orthorhombic C3 Si3 Sn1 Ta1 [No. 25], V_Sn⁰, 32-atom supercell, elemental reference states
functional: PET-OMAD-S (machine-learned potential)
formation energy: 2.90 eV

GaAl2N3 [Cmc21], neutral N-on-Al antisite (site 2 of 2), 24-atom cell, from the pure elements
functional: LDA
remark: doubtful: it includes the strain energy of another functional's geometry
formation energy: 8.87 eV

orthorhombic ordered In₀.₇₅Ga₀.₂₅P₀.₂₅Sb₀.₇₅ [No. 25], Sb_P⁰, 32-atom supercell, elemental reference states
functional: r2SCAN
remark: doubtful: it includes the strain energy of another functional's geometry
formation energy: -0.25 eV

hexagonal N6 Nb1 Ta5 [No. 174], V_Ta⁰ (site 2 of 4), 36-atom supercell, elemental reference states
functional: PBEsol
formation energy: 4.28 eV

tetragonal Al1 Co2 Fe3 [No. 123], Cᵢ⁰, 24-atom supercell, elemental reference states
functional: PBEsol
remark: doubtful
formation energy: 1.04 eV

trigonal ordered Hg₀.₁₂₅Zn₀.₈₇₅S₀.₇₅Te₀.₂₅ [No. 156], V_Zn⁰ (site 1 of 7), 48-atom supercell, elemental reference states
functional: PBE
remark: doubtful: it includes the strain energy of another functional's geometry
formation energy: 1.46 eV

tetragonal As1 B2 N1 [No. 115], As_N⁰, 32-atom supercell, elemental reference states
functional: PBEsol
remark: doubtful: it includes the strain energy of another functional's geometry
formation energy: 0.03 eV

monoclinic ordered In₀.₆Ga₀.₄As [No. 8], V_Ga⁰ (site 2 of 2), 30-atom supercell, elemental reference states
functional: SevenNet-0 (machine-learned potential)
formation energy: 1.86 eV

orthorhombic B3 N1 P2 [No. 44], Oᵢ⁰, 30-atom supercell, elemental reference states
functional: MACE-MPA-0 (machine-learned potential)
formation energy: -0.33 eV

trigonal ordered Cd₀.₂₅Zn₀.₇₅S [No. 156], V_Cd⁰, 32-atom supercell, elemental reference states
functional: PBEsol
formation energy: 3.37 eV

monoclinic ordered Ge₀.₇₅Si₀.₂₅O₂ [No. 12], Hᵢ⁰, 36-atom supercell, elemental reference states
functional: PET-MAD-S 1.6 (machine-learned potential)
remark: doubtful: the cell isn't fully relaxed
formation energy: 0.73 eV

trigonal ordered Mg₀.₂₅Zn₀.₇₅O [No. 156], V_O⁰ (site 4 of 8), 48-atom supercell, elemental reference states
functional: r2SCAN
formation energy: 5.88 eV